First-principles data

When Hf<sub>0.5</sub>Zr<sub>0.5</sub>O<sub>2</sub>:Sm (Pca2₁, 6.25% cation-site substitution, 1.56% of O sites vacant for charge balance) (stress-free, one quasi-random Hf15Zr15Sm2O63 cell) is calculated with r2SCAN+rVV10, the Z*(Sm), mean is 4.10 e, the Z*(Hf), mean is 5.22 e, the Z*(Zr), mean is 5.29 e and the Z*(O), mean is -2.63 e.